DFT results

At the RPBE level, a near-interface Ge dangling-bond defect backed by one Ge and two Si at SiO$_{2}$ on relaxed Si$_{0.75}$Ge$_{0.25}$(001) (0.9 Å into the Si0.75Ge0.25 from interface 1, total charge 0, reaction: Ge-H → bare Ge + H in a nearby bond) (remark: one path at one site in one model; the same calculation in HSE06 missed its lab check) shows a forward barrier of 1.89 eV.